- hexagonal aluminum nitride (AlN) [P63mc], brittle cleavage on a (10-10) plane containing an interstitial lithium layer, wurtzite-type, 1 Li per 4 planar primitive cells (1.62 at./nm²), electrically neutral cell, fracture through the 1.79 Å gap between atomic planes, Al and N in the outermost layer of each face: r2SCAN+rVV10 on r2SCAN geometries (remark: not checked against measurements; may depend on the slab's thickness) change in relaxed ideal work of fracture per Li atom (energy at the new surface minus that in the bulk, negative if embrittling) -4.83 eV, relative change in relaxed work of separation with respect to the pure crystal -23.9 %, relaxed W_sep (total for the two surfaces) 3.99 J m-2
- cubic Si [Fd-3m], brittle cleavage on a (111) plane containing an interstitial lithium layer, 1 Li per 4 primitive in-plane unit cells (planar density 1.95 × 10¹⁴ cm⁻²), electrically neutral cell, fracture plane between layers initially 2.36 Å apart: PBEsol on rescaled r2SCAN geometries (remark: not checked against measurements; may depend on the slab's thickness; less certain, as the guest may lift the face's reconstruction) change in relaxed ideal work of fracture per Li atom (energy at the new surface minus that in the bulk, negative if embrittling) -0.84 eV, relative change in relaxed work of separation with respect to the pure crystal -9.3 %, relaxed W_sep (total for the two surfaces) 2.57 J m-2